{"formula": "Zn5Cu4", "sg": "I4/mmm", "case": "on the lattice of Au5Cu4", "xc": "MACE-MPA-0 (machine-learned potential)", "remark": "without LO-TO splitting", "top zone-centre optical mode [cm-1]": 127}